DFT results

layered perovskite BaLa₂In₂O₇, (1 0 1) face, LaO₂-terminated, with InO beneath, from the bulk band edges; r²SCAN; CBM depth below vacuum 0.56 eV
Ba3CaRuO6 (space group R-3c), (10-11) surface, ending in Ba over O, from the bulk band edges; HSE; CBM depth below vacuum 1.43 eV
Gd2S3-type Y₂O₃, (1 0 2) face, Y-terminated, with O, O, Y and 2 O beneath, from the bulk band edges; r²SCAN; CBM depth below vacuum 1.47 eV; vs observed: Y2O3 (Ia-3): electron affinity 1.84 eV
Ca4PdO6 (space group R-3c), (10-11) surface, ending in Ca over O, from the bulk band edges; HSE; CBM depth below vacuum 1.98 eV
magnesium gallium fluoride MgGaF₅ (space group C222₁), (1 3 0) face, F-terminated, with F and Ga beneath, from the bulk band edges; HSE; CBM depth below vacuum 4.07 eV
Zn₄(P₂S₆)₃ (space group C2/m), (1 1 1) face, terminated by a half-occupied layer of S, with S (out of ZnS), Zn (out of ZnS), PS, a half-occupied layer of S and S beneath, from the bulk band edges; HSE; CBM depth below vacuum 3.73 eV
kesterite Ag₂ZnGeS₄, (1 1 2) face, S-terminated, with Ag₂ZnGe beneath, from the bulk band edges; r²SCAN; CBM depth below vacuum 5.57 eV
Cs₃Zr₇BCl₂₀ (space group R3̄c), (011̄2) face, Cl-terminated, with Cl beneath, from the bulk band edges; HSE; CBM depth below vacuum 2.79 eV
magnesium iridium fluoride MgIrF₆ (space group R3̄), (101̄1) face, terminated by a half-occupied layer of Mg, with F beneath, from the bulk band edges; r²SCAN; CBM depth below vacuum 6.97 eV
nickel platinum fluoride NiPtF₆ (space group R3̄), (101̄4) face, terminated by a half-occupied layer of F, with a half-occupied layer of F and NiPtF₂ beneath, from the bulk band edges; HSE; CBM depth below vacuum 5.99 eV
BaZn(BO₃)F (space group P6̄), (112̄2) face, O-terminated, with BaZnBF beneath, from the bulk band edges; r²SCAN; CBM depth below vacuum 1.88 eV
perovskite SrBiO₃, (0 0 1) face, O-terminated, with 2 Sr beneath, from the bulk band edges; r²SCAN; CBM depth below vacuum 2.49 eV
strontium yttrium rhodium oxide SrY₂RhO₆ (space group P2₁/c), (0 0 1) face, YO-terminated, with YO beneath, from the bulk band edges; HSE; CBM depth below vacuum 3.65 eV
copper tantalum sulfide CuTaS₃ (space group Pnma), (0 0 1) face, terminated by 2 S, with Ta beneath, from the bulk band edges; r²SCAN; CBM depth below vacuum 5.15 eV
Cd2Ge2AsP3 (space group C2), (11-1) surface, ending in As over CdGe, from the bulk band edges; r²SCAN; CBM depth below vacuum 4.33 eV
cadmium arsenide CdAs₂ (space group I4₁22), (2 1 1) face, terminated by a half-occupied layer of Cd, with As beneath, from the bulk band edges; HSE; CBM depth below vacuum 4.04 eV
Mg4NiO5 (space group C2/m), (201) surface, ending in half a plane of Ni over O, from the bulk band edges; HSE; CBM depth below vacuum 0.43 eV
calcium aluminum phosphide Ca₃AlP₃ (space group Pnma), (1 0 0) face, P-terminated, with Ca beneath, from the bulk band edges; r²SCAN; CBM depth below vacuum 2.33 eV
Ag₂MgFeF₇ weberite, (0 1 3) face, terminated by 2 F, with 2 F and AgMg₂Fe beneath, from the bulk band edges; r²SCAN+U; CBM depth below vacuum 4.64 eV
ordered Hf₀.₅Ti₀.₅O₂ (space group Cmmm), (1 1 0) face, O-terminated, with Hf beneath, from the bulk band edges; r²SCAN; CBM depth below vacuum 5.43 eV
strontium titanium oxide SrTi₂O₅ (space group Cmcm), (0 0 1) face, terminated by a half-occupied layer of SrO, with O beneath, from the bulk band edges; r²SCAN; CBM depth below vacuum 2.17 eV
AgMn(PO₄)₂ (space group C2/m), (1 0 1̄) face, O-terminated, with O and 2 O beneath, from the bulk band edges; r²SCAN; CBM depth below vacuum 7.61 eV
cadmium sulfide CdS (space group P6₃mc), (213̄0) face, terminated by a half-occupied layer of CdS, with CdS beneath, from the bulk band edges; r²SCAN+rVV10; CBM depth below vacuum 4.80 eV; vs observed: CdS (wurtzite, P63mc): electron affinity 4.73 eV
silver indium aluminum telluride AgInAl₄Te₈ (space group C2), (1 0 0) face, terminated by Te (out of AlTe₂), with AlTe (out of AlTe₂) and Te beneath, from the bulk band edges; HSE; CBM depth below vacuum 4.54 eV